DFT results

GW (G0W0@r2SCAN) gives trigonal ordered Hg₀.₂₅Zn₀.₇₅S (space group P3m1, #156) (biaxial ε_∥ = -1%, (0001) plane) a calculated band gap of 1.89 eV.